Calculated properties

Crystal	Space group	Case	Method	Remark	Result
Sr4TiCoO8	Cmmm	neutral Sr vacancy (site 2 of 2), 28-atom cell	PBEsol	-	N(E) within ~0.4 eV of E$_{F}$ 0.403 states/eV per atom; electron spin polarization in an energy window around E$_{F}$ -73.18 %; total spin moment per cell 4 Bohr magnetons; highest spin magnetic moment among all atomic sites 1.114 Bohr magnetons
BaAg$_{10}$Zn$_{2}$	P$\bar{1}$	neutral zinc antisite on the silver site (site 1 of 6), 26-atom supercell	LDA	-	N(E) within ~0.4 eV of E$_{F}$ 0.325 states/eV per atom
Y$_{4}$Pd$_{3}$Ge	Pmm2	-	r2SCAN+D3(BJ)	-	N(E) within ~0.4 eV of E$_{F}$ 0.646 states/eV per atom
Ba2CuGe3	Fmmm	neutral Ge vacancy (site 1 of 2), 24-atom cell	HLE17	-	N(E) within ~0.4 eV of E$_{F}$ 0.377 states/eV per atom
Ca$_{2}$InGaN$_{2}$	P4mm	cadmium substitutional on gallium, sublattice concentration 1/4	vdW-DF-C09	doubtful	N(E) within ~0.4 eV of E$_{F}$ 0.180 states/eV per atom
ZrIrGa$_{2}$	Cmcm	titanium substitutional on zirconium, sublattice concentration 1/8	HSE06	-	N(E) within ~0.4 eV of E$_{F}$ 0.348 states/eV per atom
Pd$_{2}$AuAg$_{2}$In$_{2}$	C2/m	neutral interstitial boron atom, 28-atom supercell	PBEsol	-	N(E) within ~0.4 eV of E$_{F}$ 0.297 states/eV per atom
RhPt2B	Pmmn	-	HSE06	-	N(E) within ~0.4 eV of E$_{F}$ 0.477 states/eV per atom
Sc4SeS3	Cmmm	neutral Se vacancy, 32-atom cell	HISS	-	N(E) within ~0.4 eV of E$_{F}$ 0.382 states/eV per atom
NbMo$_{11}$Al$_{4}$	I$\bar{4}$2m	neutral niobium antisite on the aluminum site, 32-atom supercell	PBEsol	-	N(E) within ~0.4 eV of E$_{F}$ 0.471 states/eV per atom
Ti4NbAl11	P4mm	Zr substituting for Nb, 1 in 4	PBEsol	-	N(E) within ~0.4 eV of E$_{F}$ 0.440 states/eV per atom
Ba$_{5}$Sr$_{2}$Ca$_{5}$	C2/m	scandium substitutional on strontium, sublattice concentration 1/6	PBEsol	-	N(E) within ~0.4 eV of E$_{F}$ 1.436 states/eV per atom